Computed values

1. KCoTe2 (R3m): HSE06 (remark: without LO-TO splitting) highest zone-center phonon frequency 250 cm-1
2. InGa2P2As (I-4m2), at 2 GPa: PBEsol (remark: without LO-TO splitting) highest zone-center phonon frequency 357 cm-1
3. ScInAu2O6 (P2/m): SevenNet-0 (machine-learned potential) (remark: without LO-TO splitting) highest zone-center phonon frequency 704 cm-1
4. In6P5As (P-4m2): r2SCAN (remark: without LO-TO splitting) highest zone-center phonon frequency 333 cm-1
5. CoMoN2 (P63/mmc), on the lattice of CdMoN2: SevenNet-0 (machine-learned potential) (remark: without LO-TO splitting) highest zone-center phonon frequency 585 cm-1
6. Zn2Ga2Sn2Sb5P (C2): r2SCAN (remark: without LO-TO splitting) highest zone-center phonon frequency 299 cm-1
7. Mo2CuAl (P4/mmm): HSE06 (remark: without LO-TO splitting) highest zone-center phonon frequency 342 cm-1
8. Si7C (Amm2): HSE06 (remark: without LO-TO splitting) highest zone-center phonon frequency 651 cm-1
9. CdHg5S4Te2 (P3m1): r2SCAN (remark: without LO-TO splitting) highest zone-center phonon frequency 273 cm-1
10. NbW3 (Immm), at 8 GPa: PET-OMAD-S (machine-learned potential) (remark: without LO-TO splitting) highest zone-center phonon frequency 264 cm-1
11. antiperovskite Ti3InN, +1% biaxial strain in the (001) plane: PET-OMat-S (machine-learned potential) (remark: without LO-TO splitting) highest zone-center phonon frequency 585 cm-1
12. InAuSb2 (Cmmm): PET-MAD-S 1.6 (machine-learned potential) (remark: without LO-TO splitting) highest zone-center phonon frequency 152 cm-1
13. PtAgCu2 (I4/mmm): PET-MAD-S 1.6 (machine-learned potential) (remark: without LO-TO splitting) highest zone-center phonon frequency 214 cm-1
14. InGa4P4Sb (R3m), +4.5% shear strain between [11-20] and [1-100]: r2SCAN (remark: without LO-TO splitting) highest zone-center phonon frequency 374 cm-1
15. MnCoZn4 (P4/mmm), -3% uniaxial strain along [100]: HSE06 (remark: without LO-TO splitting) highest zone-center phonon frequency 218 cm-1
16. Pb7C3 (Imm2): PET-OMat-S (machine-learned potential) (remark: without LO-TO splitting) highest zone-center phonon frequency 477 cm-1